Calculated properties

| compound | symmetry | case | functional | remark | result |
|---|---|---|---|---|---|
| NbTaHf4C6 | C2/m, No. 12 | - | r²SCAN | - | average of the 6 shortest interatomic distances from the Ta site 2.252 Å |
| BaCsF3 | R3c, No. 161 | - | HSE | - | calculated minimum direct band gap 7.653 eV |
| HgZn3Se4 | P3m1 | - | r²SCAN | doubtful | phonon thermal conductivity along the c-axis at 300 K 1.089 W m-1 K-1 |
| SnAl3 | Pm-3m, No. 221 | - | DFT-LDA | doubtful | avg. Fermi velocity vF 10.78 10⁵ m/s |
| YRuGa | P-62m | - | DFT-LDA | - | average DOS within approximately ±0.2 eV of the Fermi level 0.759 states/eV per atom |
| AlAuZr | P63/mmc, No. 194 | -1.5% strain applied along the [11-20] axis | GGA-PBEsol | - | average DOS within approximately ±0.2 eV of the Fermi level 0.876 states/eV per atom; strain energy per atom 1.481 meV atom⁻¹; uniaxial stress (+ tensile, − compressive) -0.981 GPa |
| MgGeTeO6 | P312, No. 149 | - | GGA-PBEsol | - | elastic constant C33 158.9 GPa; elastic constant C44 53.46 GPa; Poisson's ratio (Hill) 0.267; longitudinal wave speed cL in a polycrystal 6.417 km/s; transverse elastic wave velocity in the polycrystal 3.620 km/s; Debye temperature from elastic constants 540.5 K |
| Ru2ZrHfSb2 | P-4m2, No. 115 | +2.4% strain applied along the [110] axis | rVV10 | - | average DOS within approximately ±0.2 eV of the Fermi level 1.375 states/eV per atom; strain energy per atom 4.745 meV atom⁻¹; uniaxial stress (+ tensile, − compressive) 2.892 GPa |